Calculated properties

* Zr4AuIn (P2/m, No. 10): MACE-MPA-0 (machine-learned potential) volume per atom 22 Å^3/atom